Computed values

Q: What does LDA give for CPb2 (space group Imma)?
A: The formation enthalpy is 0.77 eV atom⁻¹.

Task: estimate the PET-MAD-S 1.6 (machine-learned potential) result for HgZn₅STe₅ (space group P3m1).
Answer: formation enthalpy -0.54 eV atom⁻¹

Task: estimate the vdW-DF-C09 result for a sheet of GeSSe (remark: doubtful: it includes the strain energy of another functional's geometry).
Answer: formation enthalpy -0.18 eV atom⁻¹

Q: What does PET-OMAD-S (machine-learned potential) give for InGa₂N₂Bi (space group P3m1)?
A: The formation enthalpy is -0.06 eV atom⁻¹.